Computed values

Within HSE06, CsSrFeF6 in Imma, No. 74 is found to have a calculated direct gap E_g^dir of 4.87 eV.
CaIr3Sn7 in R-3c, No. 167 was studied in r2SCAN, where its occupation n_5d per Ir atom equals 8.2, its centroid of the occupied Ir 5d PDOS (E_F = 0) equals -2.64 eV, its occupation n_5s per Sn atom equals 1.4, its centroid of the occupied Sn 5s PDOS (E_F = 0) equals -7.44 eV, its occupation n_5p per Sn atom equals 2.6 and its centroid of the occupied Sn 5p PDOS (E_F = 0) equals -3.70 eV.
Sr2RhPdBi4 in Amm2, No. 38 was studied in r2SCAN+rVV10, where its CIELAB lightness L* equals 74, its redness (a*) equals 4, its CIE 1976 b* coordinate equals 6 and its CIELAB chroma C* equals 7.
Within r2SCAN+U+rVV10, Cs3RbMn2Br9 in P-3m1 is found to have a net magnetization of 0.20 T and a spin polarization at the Fermi level of 100 %.
Ba2GaSbO6 in Fm-3m, No. 225 was studied in r2SCAN shifted to the HSE06 gap, where its refractive index extrapolated to infinite wavelength equals 2.04, its high-frequency dielectric constant equals 4.17, its index of refraction at 589 nm equals 2.12, its E_onset (direct absorption, α = 1/μm) equals 2.55 eV, its calculated E_onset − E_g equals 0.41 eV and its E_onset (direct absorption, α = 10/μm) equals 5.43 eV.
Sr2CaSnO in P4/mmm, No. 123 was studied in r2SCAN+rVV10, where its elastic constant C11 equals 113 GPa, its elastic constant C12 equals 18.8 GPa, its elastic constant C13 equals 30.3 GPa, its elastic constant C33 equals 99.7 GPa, its elastic constant C44 equals 51.9 GPa and its elastic constant C66 equals 37.2 GPa.
HfRhIr in P6_3/mmc, No. 194 was studied in r2SCAN, where its density of states at the Fermi level with spin-orbit coupling equals 0.49 per eV per atom and its E_coh (SOC) equals 6.73 eV per atom.
RbU(PO4)2 in P-3m1, No. 164 was studied in r2SCAN+U, where its electron mass m* in the basal (ab) plane equals 2.7 m0.
Within r2SCAN, alpha-BBO is found to have an effective mass of holes in the a–b plane of 2.3 m0 and a hole effective mass along [001] of 43 m0.
La2VN3 in Immm, No. 71 was studied in r2SCAN, where its g(E_F) equals 0.14 per eV per atom.
Within r2SCAN+rVV10, C13H10Br2N2O in C2/c, No. 15 is found to have a V/N of 10.9 Å³ per atom.
Within r2SCAN, La2Ni3RuSn4 in P-4m2, No. 115 is found to have a formation energy from the elements of -0.53 eV per atom.
NiAlCrO4 in P4_122, No. 91 was studied in r2SCAN+U, where its minimum Al–O interatomic distance equals 1.78 Å, its minimum Cr–O interatomic distance equals 1.98 Å and its minimum Ni–O interatomic distance equals 2.05 Å.
NiNbO4 in P2/c, No. 13 was studied in r2SCAN+U, where its effective density of states in the valence band at 300 K equals 1e+20 cm⁻³, its VB1–VB2 splitting in the spin channel of the VBM equals 0.20 eV and its ΔE to VB top of opposite spin equals 0.22 eV.
Within HSE06, LaCeO2Te in I4mm is found to have a calculated bandgap of 2.72 eV.
ScTiAs in P4/nmm, No. 129 was studied in r2SCAN, where its worst-axis ρ_0λ equals 38.1 ×10⁻¹⁶ Ω m².
Within r2SCAN, Na5AmO6 in C2/m, No. 12 is found to have a formation energy from the elements of -1.89 eV per atom.
Ba3SnI8 in C222, No. 21 was studied in r2SCAN+rVV10, where its occupation n_5p per Ba atom equals 6.0, its centroid of the occupied Ba 5p PDOS (E_VBM = 0) equals -12.67 eV, its occupation n_5s per Sn atom equals 2.0, its centroid of the occupied Sn 5s PDOS (E_VBM = 0) equals -5.11 eV, its occupation n_5p per Sn atom equals 1.7 and its occupation n_5p per I atom equals 5.6.
Pb2Ti3O8 in C2/m, No. 12 was studied in r2SCAN+rVV10 shifted to the HSE06 gap, where its E_onset (direct absorption, α = 1/μm) equals 3.58 eV, its calculated E_onset − E_g equals 0.77 eV, its E_onset (direct absorption, α = 10/μm) equals 3.90 eV, its direct absorption coefficient at 589 nm equals 0.00 per μm and its η_max of an ideal 0.5 μm thick solar cell (direct transitions only) equals 1.4 %.
Sc2OsZn in P4/mmm, No. 123 was studied in r2SCAN, where its principal EFG component V_zz at the Sc site equals 0.39 ×10²¹ V/m², its η_Q(Sc) equals 0.00, its magnitude of the Sc quadrupole coupling constant equals 2.07 MHz, its position of the highest-frequency peak in the scandium NQR spectrum equals 0.443 MHz, its principal EFG component V_zz at the Zn site equals -0.52 ×10²¹ V/m² and its η_Q(Zn) equals 0.00.
TaFeAl in Imma, No. 74 was studied in r2SCAN, where its Drude plasma frequency equals 1.90 eV, its rms band velocity at the Fermi level equals 2.11 ×10⁵ m/s, its product of resistivity and mean free path equals 31.7 ×10⁻¹⁶ Ω m², its minimum unscreened plasma frequency equals 1.79 eV, its largest intraband plasma frequency equals 2.09 eV and its figure of merit ρλ along the optimal transport axis equals 27.2 ×10⁻¹⁶ Ω m².
LiMo2SbO8 in C2/c was studied in r2SCAN, where its energy above hull (E_hull) equals 6 meV atom⁻¹, its cohesive energy per atom equals 5.20 eV per atom, its density equals 5.09 g cm⁻³ and its formation energy per atom including spin-orbit coupling equals -2.017 eV per atom.
Within r2SCAN, Cu3Ag in C2/m, No. 12 is found to have a PDOS(E_F) of copper 3d orbitals per eV per atom of Cu of 0.095 and a PDOS(E_F) of silver 4d orbitals per eV per atom of Ag of 0.052.
Sr2Cu2Ga3 in C2/m, No. 12 was studied in r2SCAN, where its Drude plasma frequency equals 3.89 eV, its rms band velocity at the Fermi level equals 6.12 ×10⁵ m/s, its product of resistivity and mean free path equals 21.9 ×10⁻¹⁶ Ω m², its minimum unscreened plasma frequency equals 1.98 eV, its largest intraband plasma frequency equals 4.68 eV and its figure of merit ρλ along the optimal transport axis equals 15.5 ×10⁻¹⁶ Ω m².